r²SCAN+rVV10 run on bare Si(100), with buckled dimers (p(2×2)), C atom (bonded to 2 C and O) of intact adsorbed hexafluoroacetylacetone (enol), coverage 0.85 per nm² finished: lower end of the C–C bond-length range = 1.34 Å, C-C bond length (max) = 1.51 Å, r(C-O) = 1.35 Å, Δz above the uppermost heavy atom of the adsorbate-free surface = 2.2 Å
r²SCAN+rVV10 run on p(2×2)-O/Ir(111) (0.25 ML, fcc hollow), C atom (in C9H15Pt; bonded to 3 C and Pt) of the adsorbed product of the step Pt(MeCp)Me3 → C9H15Pt* + H* (Pt(MeCp)Me3 dissociates at a C-H bond of the ring's methyl), surface coverage 0.98 nm⁻² (remark: the product may have lower forms) finished: lower end of the C–C bond-length range = 1.40 Å, C-C bond length (max) = 1.48 Å, r(C-Pt) = 2.38 Å, Δz above the uppermost heavy atom of the adsorbate-free surface = 1.5 Å
r²SCAN+rVV10 run on Mo(110) with one threefold-site O atom per two top-layer Mo atoms (2×1 periodicity), C atom (bonded to 2 C and O) of intact adsorbed hexafluoroacetylacetone (enol), surface coverage 0.89 nm⁻² (remark: at best metastable, as a reacted form is lower) finished: lower end of the C–C bond-length range = 1.34 Å, C-C bond length (max) = 1.51 Å, r(C-O) = 1.36 Å, Δz above the uppermost heavy atom of the adsorbate-free surface = 1.6 Å
r²SCAN+rVV10 run on clean (0001) surface of ruthenium, C atom (bonded to 3 C, and to Ru of the surface) of intact adsorbed benzaldehyde, surface coverage 0.99 nm⁻² finished: lower end of the C–C bond-length range = 1.45 Å, C-C bond length (max) = 1.46 Å, adsorbate–surface C–Ru bond length = 2.51 Å, Δz above the uppermost heavy atom of the adsorbate-free surface = 2.1 Å
r²SCAN+rVV10 run on amorphous SiO2 with a surface OH density of 4.1 nm⁻², C atom (in a molecule with no bond to the surface; bonded to 3 C and Ru; one of 3 alike) of intact adsorbed (2,4-dimethylpentadienyl)(ethylcyclopentadienyl)ruthenium, surface coverage 0.69 nm⁻² (remark: one small patch, and a learned potential made the glass; the surface is metastable, as it has a lower form) finished: lower end of the C–C bond-length range = 1.43 Å, C-C bond length (max) = 1.50 Å, r(C-Ru) = 2.17 Å, Δz above the uppermost heavy atom of the adsorbate-free surface = 3.2 Å